Calculated properties

Formula & Symmetry & Method & Theoretical band gap [eV] \\
\hline
ZnCdO₂ & Pmn2₁ & GW (G₀W₀@r2SCAN) & 1.56 \\
Hg₂CuRb₃Cl₉ & P3̄m1 & DFT-HSE06 & 1.05 \\
Ag₄TeO₅ & I4/m & GW (G₀W₀@HSE06) & 1.30 \\
Au2O3 & Fdd2 & GW (G₀W₀@r2SCAN) & 2.13 \\